Simulation summary

- monoclinic Ba$_3$CuO$_2$F$_4$ (P2$_1$/m): r2SCAN+rVV10 volumetric mass density 5.09 g/cm3, signed distance to the hull of all other phases (positive above) 141 meV/atom, E$_{coh}$ per atom 5.16 eV/atom
- orthorhombic YPdGa (Pnma): DFT (LDA) volumetric mass density 7.94 g/cm3, total density of states (TDOS) at E$_F$ 0.59 per eV per atom
- cubic LaScO$_3$: DFT (PBE) volumetric mass density 5.71 g/cm3, signed distance to the hull of all other phases (positive above) 195 meV/atom, E$_{coh}$ per atom 6.86 eV/atom [observed: LaScO3 (perovskite, Pnma): density 5.786 g/cm³ (from unit-cell volume)]
- TlScHfS4 (Cmc21): r2SCAN+rVV10 volumetric mass density 5.98 g/cm3, E$_{coh}$ per atom 5.28 eV/atom
- triclinic NiHPO$_4$·4H$_2$O (P1): DFT (PBEsol) volumetric mass density 2.51 g/cm3
- monoclinic Pb$_2$PtI$_6$ (P2$_1$/c): DFT (r2SCAN) volumetric mass density 6.70 g/cm3, signed distance to the hull of all other phases (positive above) 54 meV/atom, E$_{coh}$ per atom 2.62 eV/atom
- Mn2SeS (R-3m): r2SCAN+rVV10 volumetric mass density 5.02 g/cm3, signed distance to the hull of all other phases (positive above) 28 meV/atom, E$_{coh}$ per atom 4.16 eV/atom
- hexagonal HfRe$_2$ (P6$_3$/mmc): DFT (PBE) volumetric mass density 17.58 g/cm3, signed distance to the hull of all other phases (positive above) -115 meV/atom, E$_{coh}$ per atom 7.75 eV/atom, total density of states (TDOS) at E$_F$ 0.76 per eV per atom
- monoclinic Sr(BF$_4$)F (P2$_1$): DFT (r2SCAN) volumetric mass density 3.00 g/cm3, E$_{coh}$ per atom 5.38 eV/atom
- LaSeBr (P4/nmm): r2SCAN+rVV10 volumetric mass density 5.29 g/cm3, signed distance to the hull of all other phases (positive above) 63 meV/atom, E$_{coh}$ per atom 5.07 eV/atom
- tetragonal Li$_8$Sr (P4/nnc): DFT (r2SCAN) volumetric mass density 1.04 g/cm3, E$_{coh}$ per atom 1.56 eV/atom, total density of states (TDOS) at E$_F$ 0.54 per eV per atom
- monoclinic NaMnVO$_4$ (Cc): r2SCAN+U volumetric mass density 3.58 g/cm3, signed distance to the hull of all other phases (positive above) 14 meV/atom
- tetragonal LaCuGeSe$_4$ (I$\bar{4}$): r2SCAN+rVV10 volumetric mass density 5.61 g/cm3, E$_{coh}$ per atom 4.32 eV/atom
- cubic Lu$_7$Ni$_8$Zn$_{14}$ (Fm$\bar{3}$m): DFT (r2SCAN) volumetric mass density 9.45 g/cm3, signed distance to the hull of all other phases (positive above) 57 meV/atom, E$_{coh}$ per atom 3.40 eV/atom, total density of states (TDOS) at E$_F$ 0.44 per eV per atom
- rhombohedral MnPd(CN)$_2$ (R$\bar{3}$m): DFT (r2SCAN) volumetric mass density 4.73 g/cm3, E$_{coh}$ per atom 5.24 eV/atom, total density of states (TDOS) at E$_F$ 0.176 per eV per atom
- MgZnF4 (I-4m2): DFT (PBE) volumetric mass density 3.50 g/cm3, signed distance to the hull of all other phases (positive above) 24 meV/atom, E$_{coh}$ per atom 4.09 eV/atom
- orthorhombic LiCuO$_2$ (Imm2): r2SCAN+rVV10 volumetric mass density 4.03 g/cm3, E$_{coh}$ per atom 4.10 eV/atom
- orthorhombic CaB$_2$O$_4$ (Ama2): DFT (PBE) volumetric mass density 3.22 g/cm3, signed distance to the hull of all other phases (positive above) 68 meV/atom, E$_{coh}$ per atom 6.49 eV/atom [observed: CaB2O4 (calciborite, Pccn): density 2.88 g/cm³ (measured specific gravity)]
- orthorhombic Li$_5$GaO$_4$ (Pmmn): DFT (r2SCAN) volumetric mass density 2.94 g/cm3, E$_{coh}$ per atom 4.30 eV/atom
- Ba4Mn3N6 (Pbcn): DFT (r2SCAN) volumetric mass density 5.92 g/cm3, signed distance to the hull of all other phases (positive above) -24 meV/atom, E$_{coh}$ per atom 4.41 eV/atom [observed: density 5.94 g/cm³ (298 K, X-ray density, synchrotron powder XRD)]
- cubic PbRhO$_3$ (Fd$\bar{3}$m), spin-restricted: DFT (r2SCAN) volumetric mass density 9.09 g/cm3, E$_{coh}$ per atom 4.36 eV/atom, total density of states (TDOS) at E$_F$ 0.509 per eV per atom
- rhombohedral CsICl$_2$ (R$\bar{3}$m): DFT (PBE) volumetric mass density 3.51 g/cm3, signed distance to the hull of all other phases (positive above) -30 meV/atom, E$_{coh}$ per atom 2.38 eV/atom [observed: density 3.86 g/cm³]
- rhombohedral TlOH (R$\bar{3}$m): rev-vdW-DF2 volumetric mass density 6.94 g/cm3 [observed: TlOH (phase not stated): density 7.44 g/cm³ (298 K)]
- defect chalcopyrite CdGa$_2$Te$_4$ (I$\bar{4}$): DFT (r2SCAN) volumetric mass density 5.51 g/cm3, signed distance to the hull of all other phases (positive above) -19 meV/atom, E$_{coh}$ per atom 2.73 eV/atom [observed: density 5.77 g/cm³ (defect chalcopyrite)]
- rhombohedral Li$_2$Ni$_3$MnO$_8$ (R$\bar{3}$m): DFT (r2SCAN) volumetric mass density 4.74 g/cm3, signed distance to the hull of all other phases (positive above) 18 meV/atom, E$_{coh}$ per atom 4.64 eV/atom, total density of states (TDOS) at E$_F$ 0.30 per eV per atom
- orthorhombic ScMnAl (Imma): DFT (r2SCAN) volumetric mass density 3.99 g/cm3, signed distance to the hull of all other phases (positive above) 0 meV/atom, E$_{coh}$ per atom 4.01 eV/atom, total density of states (TDOS) at E$_F$ 0.76 per eV per atom
- rhombohedral Mn2FeMoO6 (R3): DFT (r2SCAN) volumetric mass density 5.51 g/cm3, signed distance to the hull of all other phases (positive above) 81 meV/atom, E$_{coh}$ per atom 5.30 eV/atom, total density of states (TDOS) at E$_F$ 0.32 per eV per atom
- monoclinic RuSbAs (P2$_1$/c): DFT (r2SCAN) volumetric mass density 8.62 g/cm3, signed distance to the hull of all other phases (positive above) 20 meV/atom, E$_{coh}$ per atom 4.25 eV/atom [observed: RuSbAs (loellingite, Pnnm): density 8.45 g/cm³ (298 K)]
- monoclinic LiSr$_2$Be$_2$N$_3$ (C2/c): r2SCAN+rVV10 volumetric mass density 3.75 g/cm3, signed distance to the hull of all other phases (positive above) 52 meV/atom, E$_{coh}$ per atom 4.45 eV/atom
- Ca8Ni (P-3m1): DFT (PBE) volumetric mass density 1.82 g/cm3, signed distance to the hull of all other phases (positive above) 4 meV/atom, E$_{coh}$ per atom 2.26 eV/atom, total density of states (TDOS) at E$_F$ 0.87 per eV per atom
- ScReZn (R3m): DFT (r2SCAN) volumetric mass density 9.67 g/cm3, signed distance to the hull of all other phases (positive above) 54 meV/atom, E$_{coh}$ per atom 4.69 eV/atom, total density of states (TDOS) at E$_F$ 0.70 per eV per atom
- cubic perovskite AgNiF$_3$: DFT (r2SCAN) volumetric mass density 6.08 g/cm3, signed distance to the hull of all other phases (positive above) 17 meV/atom, E$_{coh}$ per atom 3.84 eV/atom